## amorphous Si81K13Ti6 oxide
DFT-r2SCAN results
remark: a learned potential made the glass
zero-frequency dielectric constant: 5.033

## a-Hf0.36La0.34Zr0.3O1.83
r2SCAN with HSE06's shift results
remark: a learned potential made the glass
calculated Tauc gap energy ET: 5.313 eV
n at 633 nm: 2.110